First-principles data

1. (Pb, Ta) co-doped rutile TiO2 with 1 Pb and 2 Ta on Ti sites in 16 formula units, lowest-energy configuration in the search, zero-stress geometry, symmetry P1, a ≤ b along the parent rutile axes: PBEsol on r²SCAN+rVV10 geometries (remark: not checked against measurements; the rutile cell can't hold a distortion that may lower it) average Born effective charge of Pb along the a axis 3.44 e, bb component of the Born effective charge tensor averaged over Pb sites 3.43 e, mean cc component of the Born effective charge tensor of Pb 4.62 e, average Born effective charge of O along the a axis -3.02 e, bb component of the Born effective charge tensor averaged over O sites -3.03 e, mean cc component of the Born effective charge tensor of O -3.58 e